Calculated properties

| formula | space group | case | functional | remark | result |
|---|---|---|---|---|---|
| BaCd₃O₄ | Cmmm, #65 | - | r2SCAN+rVV10 | - | density of states within about 0.2 eV of the Fermi level 0.084 states/eV per atom |
| SrAg2SnS4 | I222 | -0.8% uniaxial strain along [010] | PET-OMAD-S+D3(BJ) (machine-learned potential) | - | volume 21.8 Å³/atom |
| ClInO₃Se | P2₁/m, #11 | - | SevenNet-0 (machine-learned potential) | - | formation energy -1.13 eV/atom |
| Au₂CaLa₃Si₂ | P1, #1 | - | BEEF-vdW | doubtful: it includes the strain energy of another functional's geometry | formation energy -0.68 eV/atom |
| AsAuNa₂S₄ | Pmn2₁, #31 | - | r2SCAN | - | mean electron effective mass 0.68 m_e |
| Al₂Mg₃N₈P₂Zn | P1, #1 | - | PET-OMat-S (machine-learned potential) | - | bulk modulus 163 GPa |
| Mn₃Ta₂V | P6₃/mmc, #194 | - | r2SCAN | doubtful | density 11.38 g/cm³; mean distance to the nearest neighbour 2.565 Å; lattice constant a 4.993 Å; lattice constant c 7.809 Å; mean distance from the Mn site to its 12 nearest neighbours 2.675 Å |
| Ba2YZrO6 | C2/m | - | PBEsol | - | reflectance at 589 nm 7.183 %; refractive index at 589 nm 1.729; extinction coefficient at 589 nm 0.061; refractive index at 193 nm 2.518; extinction coefficient at 193 nm 1.051 |
| Ag₄Cu₅Ti | P3m1, #156 | - | LDA | doubtful: it includes the strain energy of another functional's geometry | formation energy 0.11 eV/atom |
| CdPb₄Se₅ | I4/mmm, #139 | - | PBEsol | - | volume 27.3 Å³/atom |
| C₁₈H₁₄O₂S₂ | P1̄, #2 | - | PBEsol+D3(BJ) | doubtful | hole mass (harmonic mean over directions) 1.549 m_e |
| InMnRh₂ | P4/mmm, #123 | UUD spin structure | WC | - | largest spin moment on one atom 3.768 μB; energy relative to the parallel start 28.73 meV per Mn atom |
| 1T-tantalum disulphide | - | ε = +2% along [112̄0], all other strain components zero | r2SCAN+D3(BJ) | - | mean distance to the nearest neighbour 2.466 Å; shortest distance from Ta to its first shell of neighbours 2.466 Å; longest distance from Ta to its first shell of neighbours 2.475 Å |
| Ag₃GeS₄ | Pmn2₁, #31 | uniaxial strain ε = +2% along [001] | LDA | - | density of states within about 0.4 eV of the Fermi level 0.584 states/eV per atom |
| Ti3Pt2NiSi3 | Imm2 | - | r2SCAN | - | volume 16.0 Å³/atom |
| UPd2Ge2 | I4/mmm | - | LDA | - | volume 17.1 Å³/atom |
| Bi₄SSeTe₄ | R3m, #160 | - | BEEF-vdW | - | calculated smallest direct gap 0.242 eV |
| Ca₃In | Cmcm, #63 | - | BEEF-vdW | doubtful: it includes the strain energy of another functional's geometry | formation energy -0.24 eV/atom |
| LiO₆Pb₂Ti | R3, #146 | uniaxial strain ε = +1.5% along [11̄00] | PBEsol | - | density of states within about 0.2 eV of the Fermi level 0.282 states/eV per atom; energy relative to the unstrained cell 1.089 meV/atom; uniaxial stress, positive in tension 2.013 GPa |
| Hg₃Ir₄Si | I4/mmm, #139 | - | PBEsol | - | density of states within about 0.2 eV of the Fermi level 0.657 states/eV per atom; shear modulus (Hill average) 38.06 GPa; Young's modulus (Hill average) 107.7 GPa; elastic constant C11 239.2 GPa; elastic constant C12 193.6 GPa; elastic constant C13 197.1 GPa |
| C12H8AgN5O3 | C2 | at 1.5 GPa | HSE06+D3(BJ) | - | calculated smallest direct gap 3.146 eV; hole mass (harmonic mean over directions) 4.026 m_e |
| Al₃Ca₂MgNi₄ | P4̄m2, #115 | - | SCAN | - | calculated band gap 0.00 eV |
| GaGeIn₂Zn₂ | P1̄, #2 | P1̄ configuration, 67% heteroatomic pairs | r2SCAN+SOC | - | density of states within about 0.4 eV of the Fermi level 0.337 states/eV per atom |
| GaMg₃Rh₄ | P4/mmm, #123 | - | r2SCAN | - | formation energy -0.59 eV/atom |